{"compound": "triclinic YCu2Cl6", "space_group": "P-1", "method": "r2SCAN+U+rVV10", "energy of formation [eV per atom]": -1.51}
{"compound": "tetragonal CaIn6", "space_group": "P4/nbm", "method": "r2SCAN", "energy of formation [eV per atom]": -0.25}
{"compound": "MgMn5O9F", "space_group": "P1", "method": "r2SCAN+U", "energy of formation [eV per atom]": -2.11}
{"compound": "tetragonal TaNiIrGa", "space_group": "I-4m2", "method": "r2SCAN", "energy of formation [eV per atom]": -0.51}
{"compound": "hexagonal Ca3Mg2Au3", "space_group": "P63/mcm", "method": "r2SCAN", "energy of formation [eV per atom]": -0.68}
{"compound": "Ba2Au6SiBi", "space_group": "R-3m", "method": "r2SCAN", "energy of formation [eV per atom]": -0.56}
{"compound": "tetragonal YFe2SiB", "space_group": "I4mm", "method": "r2SCAN", "energy of formation [eV per atom]": -0.41}
{"compound": "orthorhombic Lu3Pd5", "space_group": "Cmcm", "method": "r2SCAN", "energy of formation [eV per atom]": -0.97}
{"compound": "tetragonal LaCu4", "space_group": "I-4m2", "method": "r2SCAN", "energy of formation [eV per atom]": -0.14}
{"compound": "Cs4Y3USe8", "space_group": "R-3m", "method": "r2SCAN+rVV10", "energy of formation [eV per atom]": -1.93}
{"compound": "CuZnF4", "space_group": "Cmmm", "method": "r2SCAN+U", "energy of formation [eV per atom]": -2.23}
{"compound": "MnBO3", "space_group": "P21/m", "method": "r2SCAN+U", "energy of formation [eV per atom]": -2.29}
{"compound": "tetragonal Tl2Ba3SrCu2HgO10", "space_group": "I4mm", "method": "r2SCAN", "energy of formation [eV per atom]": -1.70}
{"compound": "rhombohedral MgCdTi2O6", "space_group": "R3", "method": "r2SCAN", "energy of formation [eV per atom]": -2.88}
{"compound": "SbS24I3", "space_group": "R3m", "method": "r2SCAN+rVV10", "energy of formation [eV per atom]": -0.05}
{"compound": "tetragonal Sr2MgPd4Al3", "space_group": "P-4m2", "method": "r2SCAN", "energy of formation [eV per atom]": -0.73}